| Formula | Space group | Method | Lowest zone-center optical phonon frequency (negative if imaginary) [cm^-1] |
|---|---|---|---|
| TiAlSb | P4/nmm | PET-OMat-S (machine-learned potential) | 85.16 |